Computed values

compound	system	method	remark	hydrostatic strain-induced shift in formation energy for charge state q = +2 at ΔV/V = -1.5%, with EF at the valence band maximum [meV]	hydrostatic strain-induced shift in formation energy for charge state q = +2 at ΔV/V = +1.5%, with EF at the valence band maximum [meV]	change in defect formation energy at -2% biaxial strain in the (001) plane for charge state +2, with the Fermi level at the VBM [meV]	change in defect formation energy at +2% biaxial strain in the (001) plane for charge state +2, with the Fermi level at the VBM [meV]	strain-induced shift in formation energy for charge state q = +2 with EF at the valence band maximum, uniaxial stress along [100], ε = -1% [meV]	strain-induced shift in formation energy for charge state q = +2 with EF at the valence band maximum, uniaxial stress along [100], ε = +1% [meV]
m-zirconium oxide	N dopant on an O site, minimum-energy configuration at every charge state	HSE06	the supercell may bias an open shell's anisotropy; not checked against measurements	63	-76	-84	-77	-11	9